First-principles data

Crystal & Space group & System & Theory & Remark & Conduction-band effective mass [m0] \\
\hline
In4Ga4SSe7 & Pm & +2.4% uniaxial strain along [010], other dimensions held & PBE+D3(BJ) & doubtful: the gap is so narrow that the bands may be inverted & 0.08 \\
CsRbNaScF$_6$ & P4$_2$/mmc & - & DFT (PBEsol) & doubtful & 7.37 \\
Sb2STe2 & - & sheet & DFT (PBE) & - & 0.14 \\
Ba$_4$TiSnO$_8$ & C2/m & - & WC & doubtful & 2.08 \\
Ga$_5$AlP$_4$As$_2$ & P3m1 & uniaxial [11$\bar{2}$0] strain of -0.8% & DFT (PBE) & doubtful & 0.22 \\
CsRbO & F$\bar{4}$3m & (001)-plane biaxial strain: -1% & DFT (PBEsol) & - & 0.33 \\
magnesium scandium selenide & Fd$\bar{3}$m & keeping the MgSc$_2$S$_4$ lattice & DFT (r2SCAN) & - & 0.45 \\
In$_3$AlN$_4$ & P3m1 & - & DFT (PBEsol) & doubtful: the gap is so narrow that the bands may be inverted & 0.04 \\